DFT results

| compound | space group | functional | formation energy [eV per atom] |
|---|---|---|---|
| (SeOF3)(AsF6) | Pnma | r2SCAN+rVV10 | -1.80 |